At the r²SCAN+rVV10 level, Na7TlSe2 in I4/mmm, no. 139 shows a density of 3.25 g/cm³, an energy above competing phases of 32 meV/atom, a cohesive energy of 2.33 eV/atom and a states at Fermi level of 0.21 per eV per atom.
At the r2SCAN meta-GGA level, Li5TaS4Br2 in Amm2 shows a density of 3.27 g/cm³, an energy above competing phases of 44 meV/atom and a cohesive energy of 3.99 eV/atom.
According to r2SCAN meta-GGA, Sr2Hf(CN2)4 in Pmna, no. 53 has a density of 3.47 g/cm³, an energy above competing phases of 5 meV/atom and a cohesive energy of 6.07 eV/atom.
At the r²SCAN+rVV10 level, Na2ZnTe2 in Ibam, no. 72 shows a density of 4.31 g/cm³, an energy above competing phases of 7 meV/atom and a cohesive energy of 2.66 eV/atom.
At the r²SCAN+rVV10 level, ZnBe2Cl6 in Ibam shows a density of 2.36 g/cm³, an energy above competing phases of 36 meV/atom and a cohesive energy of 3.50 eV/atom.
At the r2SCAN meta-GGA level, Mg3Al2O6 in C2/m, no. 12 shows a density of 3.65 g/cm³, an energy above competing phases of 104 meV/atom and a cohesive energy of 5.72 eV/atom.
According to r²SCAN+rVV10, Cs2Sn2O3 in R3m, no. 160 has a density of 4.91 g/cm³, an energy above competing phases of 21 meV/atom and a cohesive energy of 4.04 eV/atom. In the lab, Cs2Sn2O3 (orthorhombic, Pnma) shows a density of 4.84 g/cm³.
At the r2SCAN meta-GGA level, Na3N in Pm-3m shows a density of 1.32 g/cm³, a cohesive energy of 1.81 eV/atom and a states at Fermi level of 0.106 per eV per atom.
At the r2SCAN meta-GGA level, NiCr2Se2S2 in C2/m, no. 12 shows a density of 5.14 g/cm³ and a cohesive energy of 4.02 eV/atom.
According to r2SCAN meta-GGA, Tb2CdTl3 in Cmmm, no. 65 has a density of 11.08 g/cm³ and a states at Fermi level of 0.551 per eV per atom.
At the r2SCAN meta-GGA level, Cs2OsO4 in Cmc21, no. 36 shows a density of 5.08 g/cm³ and a cohesive energy of 4.47 eV/atom.
According to r²SCAN+rVV10, HgScGaI6 in P312, no. 149 has a density of 5.25 g/cm³, an energy above competing phases of 123 meV/atom and a cohesive energy of 2.61 eV/atom.
At the r2SCAN meta-GGA level, IrSn4 in Ccce shows a density of 9.56 g/cm³, an energy above competing phases of 31 meV/atom, a cohesive energy of 4.18 eV/atom and a states at Fermi level of 0.33 per eV per atom.
At the r2SCAN meta-GGA level, Li5InB4 in P2/m, no. 10 shows a density of 2.46 g/cm³, an energy above competing phases of 49 meV/atom, a cohesive energy of 3.73 eV/atom and a states at Fermi level of 0.20 per eV per atom.
According to r²SCAN+rVV10, Pb3O2(CO3) in Pna21, no. 33 has a density of 8.29 g/cm³ and a cohesive energy of 4.89 eV/atom.
At the r2SCAN meta-GGA level, CeThRu4B4 in F222, no. 22 shows a density of 9.21 g/cm³, an energy above competing phases of -4 meV/atom, a cohesive energy of 6.61 eV/atom and a states at Fermi level of 0.53 per eV per atom.
At the r2SCAN meta-GGA level, Sc2B3H in R-3m, no. 166 shows a density of 3.52 g/cm³, an energy above competing phases of 30 meV/atom, a cohesive energy of 5.66 eV/atom and a states at Fermi level of 0.28 per eV per atom.
According to r2SCAN meta-GGA, IrIn3 in Pnma, no. 62 has a density of 10.66 g/cm³, an energy above competing phases of -24 meV/atom, a cohesive energy of 3.85 eV/atom and a states at Fermi level of 0.37 per eV per atom.
According to DFT (PBE), NaAgSn2Te3 in R3m, no. 160 has a density of 5.48 g/cm³, an energy above competing phases of 53 meV/atom and a cohesive energy of 2.80 eV/atom.
According to r2SCAN meta-GGA, LiAlS2 in R-3m, no. 166 has a density of 2.55 g/cm³ and an energy above competing phases of 73 meV/atom.
At the r²SCAN+rVV10 level, LiMnSb in P4/nmm, no. 129 shows a density of 4.94 g/cm³, an energy above competing phases of -63 meV/atom and a cohesive energy of 3.12 eV/atom.
At the r²SCAN+rVV10 level, KNa2Nb3O9 in P3c1 shows a density of 4.57 g/cm³, an energy above competing phases of 15 meV/atom and a cohesive energy of 6.06 eV/atom.
According to r2SCAN meta-GGA, akermanite Ca2MgSi2O7 has a density of 2.97 g/cm³, an energy above competing phases of 21 meV/atom and a cohesive energy of 6.15 eV/atom. As measured, it has a density of 3 g/cm³ (akermanite, printed as specific gravity).
At the DFT (PBEsol) level, PbInNbS2 in R3m, no. 160 shows a density of 7.19 g/cm³ and a states at Fermi level of 0.27 per eV per atom.